formula & case & theory & remark & result \\
\hline
clean GaAs(001)-β2(2×4) & reaction HCl(g) → Cl* + H* (dissociative adsorption) at the two atoms of one dimer (bare As and bare As), outermost-layer dimer, 2.55 nm² slab cell & transition-state theory on r2SCAN+rVV10 & this method missed its lab check on barriers; the saddle may be that of another motion & log10 of the number of barrier crossings per second per free site from the gas at 1 Torr, 400 °C -1.9; log10 of the number of barrier crossings per second per free site from the gas at 1 Torr, 550 °C -1.0; log10 of the number of barrier crossings per second per free site from the gas at 1 Torr, 700 °C -0.4; decadic logarithm of the kinetic constant in 1/s for an intermediate crossing the barrier at 400 °C -2.1; decadic logarithm of the kinetic constant in 1/s for an intermediate crossing the barrier at 550 °C 0.6; decadic logarithm of the kinetic constant in 1/s for an intermediate crossing the barrier at 700 °C 2.5 \\
amorphous SiO2 with 4.1 F per nm² & ligand transfer F* + Hacac → acac* + HF, which hands acac to a top Si atom (originally bonded to 3 O and 1 F), 1.45 nm² cell & transition-state theory on rev-vdW-DF2//r2SCAN+rVV10 & r2SCAN+rVV10 missed its lab check on barriers; a higher saddle may lie on the way; one patch of a glass that a learned potential made & common logarithm of the reaction frequency per free site in s⁻¹ at 150 °C, gas supplied at 1 Torr -6.8; common logarithm of the reaction frequency per free site in s⁻¹ at 250 °C, gas supplied at 1 Torr -5.6; common logarithm of the reaction frequency per free site in s⁻¹ at 350 °C, gas supplied at 1 Torr -4.8; log10 of the unimolecular rate constant in s⁻¹ at 150 °C, adsorbed state to transition state -0.7; log10 of the unimolecular rate constant in s⁻¹ at 250 °C, adsorbed state to transition state 1.6; log10 of the unimolecular rate constant in s⁻¹ at 350 °C, adsorbed state to transition state 3.2 \\
Si0.5Ge0.5(100) fully covered by OH–Si–Ge–H dimers, with the adsorbates on alternating sides of the row & etch step (*Ge)2(*GeH)Si(OH) + HCl(g) → (*Ge)2(*GeH)SiCl + H2O(g) (HCl replacing OH), at the silicon atom that originally has one 1.66 Å Si-O bond and 2.39, 2.39 and 2.46 Å Si-Ge bonds, losing the 1.66 Å bond, 1.22 nm² per cell & transition-state theory on HSE06-D3(BJ)//r2SCAN+rVV10 with a ωB97M-V cluster correction & r2SCAN+rVV10 missed its lab check on barriers; one random arrangement of the alloy & decadic logarithm of the barrier-crossing frequency per vacant site in s⁻¹ from the gas at 1 Torr and 25 °C -6.4; decadic logarithm of the barrier-crossing frequency per vacant site in s⁻¹ from the gas at 1 Torr and 250 °C -2.7; decadic logarithm of the barrier-crossing frequency per vacant site in s⁻¹ from the gas at 1 Torr and 600 °C -0.6; common logarithm of the rate coefficient in s⁻¹ for crossing the barrier from the adsorbed state at 25 °C -2.6; common logarithm of the rate coefficient in s⁻¹ for crossing the barrier from the adsorbed state at 250 °C 3.8; common logarithm of the rate coefficient in s⁻¹ for crossing the barrier from the adsorbed state at 600 °C 7.2 \\
(0001) surface of β-Si3N4 covered by 6.0 NH2 and 6.0 NH per nm² & reaction N-H* + InMe3 → N-InMe2* + CH4 (first ligand exchange), 1.50 nm² simulation cell & transition-state theory on r2SCAN+rVV10 & this method missed its lab check on barriers & log10 of the number of barrier crossings per second per free site from the gas at 1 Torr, 200 °C -2.8; log10 of the number of barrier crossings per second per free site from the gas at 1 Torr, 300 °C -2.4; log10 of the number of barrier crossings per second per free site from the gas at 1 Torr, 400 °C -2.1; log10 of the rate coefficient in s⁻¹ for crossing the barrier out of the adsorbed state at 100 °C -3.4; log10 of the rate coefficient in s⁻¹ for crossing the barrier out of the adsorbed state at 200 °C 0.0; log10 of the rate coefficient in s⁻¹ for crossing the barrier out of the adsorbed state at 300 °C 2.3 \\
amorphous InGaZnO4 with 6.9 OH/nm² & reaction O-Sn(iPr)(NMe2)2* + H2O → O-Sn(iPr)(NMe2)(OH)* + HNMe2 (co-reactant's ligand exchange; following O-H* + Sn(iPr)(NMe2)3 → O-Sn(iPr)(NMe2)2* + HNMe2; the grafted Sn is bonded to two O of the surface), 1.16 nm² simulation cell & transition-state theory on rev-vdW-DF2//r2SCAN+rVV10 & r2SCAN+rVV10 missed its lab check on barriers; one patch of a glass that a learned potential made & log10 of the number of barrier crossings per second per free site from the gas at 1 Torr, 100 °C 4.0; log10 of the number of barrier crossings per second per free site from the gas at 1 Torr, 200 °C 3.6; log10 of the number of barrier crossings per second per free site from the gas at 1 Torr, 300 °C 3.4; log10 of the number of barrier crossings per second per free site from the gas at 1 Torr, 400 °C 3.2; log10 of the rate coefficient in s⁻¹ for crossing the barrier out of the adsorbed state at 100 °C 5.2; log10 of the rate coefficient in s⁻¹ for crossing the barrier out of the adsorbed state at 200 °C 6.8 \\
otherwise H-covered Ge(001)-2×1 & reaction SbH3(g) → SbH2* + H* (dissociative adsorption) at the two atoms of one dimer (bare Ge and bare Ge), 2.56 nm² cell & transition-state theory on rev-vdW-DF2//r2SCAN+rVV10 & r2SCAN+rVV10 missed its lab check on barriers & log10 of the number of barrier crossings per second per free site from the gas at 1 Torr, 300 °C 2.9; log10 of the number of barrier crossings per second per free site from the gas at 1 Torr, 400 °C 2.8; log10 of the number of barrier crossings per second per free site from the gas at 1 Torr, 500 °C 2.7; log10 of the rate coefficient in s⁻¹ for crossing the barrier out of the adsorbed state at 300 °C 8.4; log10 of the rate coefficient in s⁻¹ for crossing the barrier out of the adsorbed state at 400 °C 8.9; log10 of the rate coefficient in s⁻¹ for crossing the barrier out of the adsorbed state at 500 °C 9.3 \\
H-covered Si(001)-2×1 & reaction GaCl3(g) + H* → GaCl2* + HCl(g) (exchange with a surface group; the two bonds swap partners) at a surface Si atom, 2.36 nm² simulation cell & transition-state theory on HSE06-D3(BJ)//r2SCAN+rVV10 & not checked against measurements & log10 of the number of barrier crossings per second per free site from the gas at 1 Torr, 400 °C -1.0; log10 of the number of barrier crossings per second per free site from the gas at 1 Torr, 600 °C -0.1; log10 of the number of barrier crossings per second per free site from the gas at 1 Torr, 800 °C 0.4; log10 of the number of barrier crossings per second per free site from the gas at 1 Torr, 1000 °C 0.8; log10 of the rate coefficient in s⁻¹ for crossing the barrier out of the adsorbed state at 400 °C 4.5; log10 of the rate coefficient in s⁻¹ for crossing the barrier out of the adsorbed state at 600 °C 6.5 \\
H-terminated Si(001)-(2×1) apart from the reaction site, with one subsurface Sb atom directly below the reaction site & reaction Ge2H6(g) → GeH3* + GeH3* (dissociative adsorption) at the two atoms of one dimer (bare Si and bare Si), 2.36 nm² simulation cell & transition-state theory on HSE06-D3(BJ)//r2SCAN+rVV10 & r2SCAN+rVV10 missed its lab check on barriers & log10 of the number of barrier crossings per second per free site from the gas at 1 Torr, 400 °C 1.4; log10 of the number of barrier crossings per second per free site from the gas at 1 Torr, 600 °C 1.6; log10 of the number of barrier crossings per second per free site from the gas at 1 Torr, 800 °C 1.8; log10 of the number of barrier crossings per second per free site from the gas at 1 Torr, 1000 °C 2.0; log10 of the rate coefficient in s⁻¹ for crossing the barrier out of the adsorbed state at 400 °C 7.8; log10 of the rate coefficient in s⁻¹ for crossing the barrier out of the adsorbed state at 600 °C 8.9 \\